Simulation summary

Q: What does PBEsol give for Cu at the Ni position (CuNi) (9-fold site) in YNiAl in #157 (1 in 9)?
A: The substitutional energy is 0.4 eV.